spinel MnRh2O4 / HSE / highest zone-centre vibrational wavenumber from HSE06, excluding the LO shift 632 cm^-1 / integrated molar absorption coefficient of the strongest IR line at the HSE06 level 2534 km/mol per formula unit / volume-normalized sum of all IR mode intensities calculated with HSE06 47.46 km/mol per Å³ / HSE06-calculated ratio of the strongest infrared line's strength to the summed strength of all lines 67 % / position of the strongest IR peak (HSE06) 529 cm^-1
Ga11S16 (space group P-4m2) / r2SCAN, from the optical spectrum / plasma frequency of the Drude term 2.33 eV